DFT results

HSE06-D3(BJ)//r2SCAN+rVV10 predicts that the reaction SiCl2(g) + Cl* → SiCl3* (insertion in a surface bond) at a surface Si atom on Cl-covered Si0.75Ge0.25(001)-2×1, strained to the lattice of Si (−1.0%) (2.36 nm² cell) (remark: not checked against measurements; one random arrangement of the alloy) has an adsorption energy before reaction (negative if bound) of -0.36 eV and a reaction energy (from the separated reactants to the product) of -1.77 eV.
r2SCAN+rVV10 predicts that the etch step (*Si)Si(OH)3 + H2O(g) → *SiH + Si(OH)4(g) (H2O breaking the last Si-Si back bond; once the site has reacted with 2 H2O) on Si(100)-(2×1):H with one H on each dimer atom (1.18 nm² cell) (remark: not checked against measurements) has an adsorption energy before reaction (negative if bound) of -0.47 eV, a reaction energy (from the separated reactants to the separated products) of -1.10 eV, a reaction energy (from the separated reactants to the adsorbed products, before desorption) of -1.49 eV and a desorption energy of the gaseous product of 0.39 eV.
HSE06-D3(BJ)//r2SCAN+rVV10 gives the etch step (*O)SiF3 + H2O(g) → *OH + SiF3(OH)(g) (H2O breaking the last Si-O back bond; once the site has reacted with 1 HF) on α-quartz SiO2(0001) with 9.7 geminal OH groups per nm² (1.44 nm² cell) (remark: not checked against measurements) an adsorption energy before reaction (negative if bound) of -0.42 eV, a reaction energy (from the separated reactants to the separated products) of 0.13 eV, a reaction energy (from the separated reactants to the separated products, at the best site found) of 0.09 eV, a reaction energy (from the separated reactants to the adsorbed products, before desorption) of -0.38 eV and a desorption energy of the gaseous product of 0.51 eV.
r2SCAN+rVV10 gives the etch step (*NH)2(*O)Si(OH) + HF(g) → (*NH)(*O)SiF(OH) + *NH2 (HF breaking the Si-N back bond, with a neighbouring group of the surface as the proton's relay) on amorphous Si2N2O terminated with 1.7 NH2, 3.4 OH and 3.4 NH groups per nm² (at the Si that starts bonded to O at 1.62, O at 1.66, N at 1.70 and N at 1.73 Å, whose 1.70 Å bond breaks, 1.18 nm² cell) (remark: not checked against measurements; one patch of a glass that a learned potential made; one site of one small amorphous model; the surface is metastable, as it has a lower form) an adsorption energy before reaction (negative if bound) of -0.88 eV and a reaction energy (from the separated reactants to the product, at the best site found) of -1.30 eV.
rev-vdW-DF2//r2SCAN+rVV10 predicts that the etch step (*N)SiF3 + HCl(g) → *NH + SiClF3(g) (HCl breaking the last Si-N back bond; once the site has reacted with 2 HF) on OH/NH-terminated β-Si3N4(0001) (6.0 OH/nm², 6.0 NH/nm²) (1.50 nm² cell) (remark: not checked against measurements; the reference surface relaxed to a lower form; the surface is metastable, as it has a lower form) has an adsorption energy before reaction (negative if bound) of -0.42 eV, a reaction energy (from the separated reactants to the separated products) of -0.24 eV, a reaction energy (from the separated reactants to the adsorbed products, before desorption) of -0.50 eV and a desorption energy of the gaseous product of 0.26 eV.
ωB97M-V//r2SCAN+rVV10 gives the ligand transfer F* + HI → I* + HF, which hands I to a top Zr atom (originally bonded to 5 F and 3 O) on fluorinated monoclinic ZrO2(-111), with 18.0 F per nm² (1.33 nm² cell) (remark: not checked against measurements; the starting site has a lower form; the surface is metastable, as it has a lower form) an adsorption energy before reaction (negative if bound) of -0.41 eV, a reaction energy (from the separated reactants to the separated products) of 0.59 eV, a reaction energy (from the separated reactants to the adsorbed products, before desorption) of 0.21 eV and a desorption energy of the gaseous product of 0.38 eV.
r2SCAN+rVV10 predicts that the reaction SiH4(g) → SiH3* + H* (dissociative adsorption) at the two atoms of one dimer (bare Ge and bare Ge) on clean (2×1)-reconstructed Ge0.875Sn0.125(001) under −1.9% epitaxial strain, matched to Ge (2.56 nm² cell) (remark: not checked against measurements; one random arrangement of the alloy) has an adsorption energy before reaction (negative if bound) of -0.36 eV and a reaction energy (from the separated reactants to the product) of -1.51 eV.
ωB97M-V//r2SCAN+rVV10 predicts that the reaction NH3(g) → NH2* + H* (dissociative adsorption) at two neighbouring atoms of a step's edge (bare C and bare C) on 4H-SiC(0001) with single-bilayer steps and hydrogen passivation everywhere but the reaction site (2.62 nm² cell) (remark: not checked against measurements) has an adsorption energy before reaction (negative if bound) of -1.52 eV and a reaction energy (from the separated reactants to the product) of -3.15 eV.